formula & symmetry & system & experimental value & method & remark & calculated bandgap [eV] \\
\hline
InGaPAs & P3m1 & - & - & GW (G0W0@PBE) & - & 0.81 \\
Ge3Si2 & R-3m & - & Si0.4Ge0.6 (alloy, amorphous): optical gap = 1.41 eV (film, hydrogenated alloy) & HSEsol & - & 0.89 \\
Mg2InVO6 & Cc & +3% biaxial strain in the (001) plane & - & HSEsol & - & 3.23 \\
Sn3SiO8 & C2/m & - & - & DFT (PBE) & - & 1.38 \\
Rb2MgZnF6 & P4/mmm & - & - & PBE+U & - & 5.49 \\
hexagonal YAlO3 & - & +4.5% biaxial strain in the (11-20) plane & - & PBE0@PBE & - & 5.64 \\
MgCd3Zn2S6 & P3m1 & -2% biaxial strain in the (0001) plane & - & HSE06@PBE & - & 2.38 \\
Si4Ge3Sn & Pm & +1.5% biaxial strain in the (100) plane, other dimensions held & - & HSEsol & doubtful: the step to a band edge, which was taken from another method's bands, may not hold here & 0.00 \\
Co3Au3PdZn & P4mm & - & - & AM05 & - & 0.00 \\
Mg4SnSiO8 & F-43m & - & - & WC & - & 3.17 \\
InAlO3 & Pm-3m & - & - & PW91 & - & 0.00 \\
SiO2 & Imma & - & SiO2 (amorphous): band gap = 8.9 eV (approximate) & HSE06@PBE & - & 7.15 \\
Ba3Au2 & R-3 & -1% biaxial strain in the (0001) plane & - & PBE+D3 & - & 0.00 \\
Hf3ZrO8 & I-42m & - & - & HSE03 & - & 5.78 \\
CaSnHf2O6 & P4/mmm & at 2 GPa & - & DFT (PBEsol) & - & 2.77 \\
PdFe & R-3m & - & - & revPBE & - & 0.00 \\